Simulation summary

Crystal & Space group & System & Method & Density of states within about 0.4 eV of the Fermi level [states/eV per atom] \\
\hline
orthorhombic MgNi6AsP3 & Amm2, #38 & - & r2SCAN-L & 0.534 \\
Mg2Y3Sc & P4/mmm & neutral Y-on-Sc antisite, 54-atom cell & r2SCAN+rVV10 & 1.238 \\